Computed values

When the surface reaction CH₃CH(CH₃)OH_ads → CH₃CH(CH₃)O_ads + H_ads on Mo(110) with 3.6 × 10¹⁴ cm⁻² of preadsorbed PF₃ (1.12 nm² of surface per periodic cell) is calculated with rev-vdW-DF2, the O-H separation at the saddle point for the dissociating bond is 1.27 Å, the modulus of the imaginary harmonic frequency of the transition structure on a rigid slab is 1364 cm^-1, the net atomic Bader charges summed over the adsorbate in the transition state is -0.33 e and the zero-point energy correction to the forward activation energy is -0.20 eV.